DFT results

Pd12GaSb3 (space group P4/mmm)
functional: r2SCAN+rVV10
DOS within ~0.4 eV of EF: 0.448 states/eV per atom

2H delafossite AgAlO2, platinum at the silver position (Pt_Ag), 1 out of 8
functional: HSE06
calculated largest gap near EF: 0.891 eV
total spin moment per cell: 1 μ_B
largest local magnetic moment (spin contribution): 0.295 μ_B
experiment: undoped AgAlO2 (β, cristobalite type): band gap = 2.95 eV

Ti5Ge (space group Cmmm), (100) surface, 3.9 Å film
functional: LDA
workfunction: 3.67 eV

CaPd2NiGa4 (10-10) (space group R-3m), slab thickness = 6.0 Å
functional: HISS
calculated bandgap energy: 0.00 eV

WRu2Zn (space group Fm-3m), neutral antisite zinc on the tungsten sublattice (Zn_W), 32-atom supercell, referenced to the pure elements
functional: r2SCAN+D3(BJ)
formation enthalpy: 0.79 eV

InGa7P7As (space group Cm), neutral Ga-on-P antisite (site 1 of 4), 32-atom cell, from the pure elements
functional: HSE06
remark: doubtful: it includes the strain energy of another functional's geometry
formation enthalpy: 3.17 eV

BaCuGa3 (space group I4mm), neutral copper-site vacancy (V_Cu), periodic cell with 25 atoms
functional: HSE12s
DOS within ~0.4 eV of EF: 0.378 states/eV per atom

ordered Sn0.3125Ge0.3125Si0.375 (space group P1), neutral germanium-site vacancy (V_Ge) (site 2 of 5), 32-atom supercell, referenced to the pure elements
functional: SCAN+rVV10
remark: doubtful: it includes the strain energy of another functional's geometry
formation enthalpy: 1.11 eV

Ti3FeRh2 (1 0 1) (space group P4/mmm), slab thickness = 8.4 Å
functional: r2SCAN
DOS within ~0.2 eV of EF: 0.736 states/eV per atom

Ba2InTe4 (space group P21/m), neutral indium-site vacancy (V_In), 28-atom supercell, referenced to the pure elements
functional: PBEsol
remark: doubtful: the k-mesh, or the interpolation on it, may be too coarse
formation enthalpy: 2.67 eV

RhPt2Ni2Al5 (space group P4/mmm)
functional: PBEsol
remark: without LO-TO splitting
highest Γ-point phonon frequency: 399 cm^-1

Fe4PdNi7 (0 0 1) (space group P-1), slab thickness = 18.4 Å
functional: r2SCAN
DOS within ~0.2 eV of EF: 0.766 states/eV per atom
degree of spin polarisation around EF: -62.77 %
largest local magnetic moment (spin contribution): 3.292 μ_B

Ta2NbMoSe8 (space group Imm2), neutral Ta vacancy, 24-atom cell
functional: HSE06
DOS within ~0.4 eV of EF: 0.316 states/eV per atom

Ga2SSe2 (space group I41md)
functional: HLE17
calculated largest gap near EF: 2.342 eV
calculated HOMO-LUMO gap: 2.342 eV

SrAl, (11-20) thin film, thickness of about 9 Å, with substitution of the outermost Al by Ga
functional: BEEF-vdW
DOS within ~0.2 eV of EF: 1.013 states/eV per atom

Ba3SrAs (space group R-3m), potassium at the barium position (K_Ba), 1 out of 21
functional: vdW-DF-cx
DOS within ~0.4 eV of EF: 0.977 states/eV per atom